Computed values

* HfTi2V2N5 in R3m, +0.8% biaxial strain in the (0001) plane: GFN1-xTB (tight binding) strain-induced change in total energy 1.822 meV per atom, average in-plane stress (tensile positive) 3.768 GPa